First-principles data

## Pd2ZrLaSb2, slab model of the (11-20) surface, ~9 Å thick, indexed on the ordered crystal's axes, outermost La replaced by Gd
DFT (PBEsol) results
mean nearest-neighbor separation: 2.742 Å
height difference Δz between the highest and lowest atoms: 7.338 Å
distance from a substituent to the closest unsubstituted atom of the slab: 3.045 Å

## SnSrF6(0 0 1) surface (Fm-3m, No. 225), thickness t = 4.4 Å
r2SCAN+D3(BJ) results
computed Eg: 6.48 eV

## Ru2WNbO8 (Pmmm, No. 47), neutral vacant oxygen site (next to 2 Ru and 1 W), simulation box of 36 atoms
r2SCAN meta-GGA results
electronic density of states near the Fermi level (within about 0.4 eV): 0.533 states/eV per atom

## ordered TaPd9In0.5Ga1.5 (I4/mmm, No. 139)
HSE06 hybrid DFT results
electronic density of states near the Fermi level (within about 0.4 eV): 0.241 states/eV per atom